First-principles data

Within Boltzmann equation in r2SCAN, CdZn2Sb3 (P2_1/c) (temperature: 300) is found to have a mean lattice thermal conductivity at 300 K by the Boltzmann equation in r2SCAN of 1.60 W/(m K), a lattice thermal conductivity in its worst direction at 300 K by the Boltzmann equation in r2SCAN of 1.27 W/(m K), a ratio of the best direction's lattice thermal conductivity to the worst's at 300 K by the Boltzmann equation in r2SCAN of 1.50, a mean width of the phonons, as a share of their frequency, at 300 K by the Boltzmann equation in r2SCAN of 4.76 % and a share of the lattice thermal conductivity that is tunnelling between modes at 300 K by the Boltzmann equation in r2SCAN of 10.33 %.
RuRh3 (R-3m) was studied in PBEsol, where its magnetic moment equals 0.0 μB/atom.
NbRuB(201) surface (Pmma) was studied in r²SCAN, where its surface energy equals 3.0 J/m2.
Zn4Sb2Te3(113) surface (P-4m2) was studied in r2SCAN+rVV10, where its surface energy equals 0.5 J/m2.
RaPbF6 (R-3) was studied in DD-r2SCANH with spin-orbit coupling, where its excess of the least direct gap over the band gap by DD-r2SCANH equals 0.22 eV.
Within phonons at Γ and the response to a field (r2SCAN+rVV10), Au3NbTe4 (P-43m) (temperature: 900, bands: hse06, carriers: electrons, doping: 19) is found to have a static permittivity, as AMSET was given it of 11.1 and a polar phonon's effective energy of 11 meV.
LiBe2BO4 (I-4) (temperature: 300) was studied in Boltzmann equation in r2SCAN, where its mean lattice thermal conductivity in r2SCAN at 300 K equals 93.7 W/(m K), its lattice thermal conductivity in its worst direction at 300 K by the Boltzmann equation in r2SCAN equals 87.69 W/(m K), its ratio of the best direction's lattice thermal conductivity to the worst's at 300 K by the Boltzmann equation in r2SCAN equals 1.10, its mean width of the phonons, as a share of their frequency, at 300 K by the Boltzmann equation in r2SCAN equals 0.30 % and its share of the lattice thermal conductivity that is tunnelling between modes at 300 K by the Boltzmann equation in r2SCAN equals 0.24 %.
Within BSE on r2SCAN, CsNaY3(O2)F9 (P-6m2) is found to have a linear dichroism of the O K edge of 18.11 Mb and a depth of the O K edge's first peak under the conduction band by the Bethe-Salpeter equation of 6.0 eV.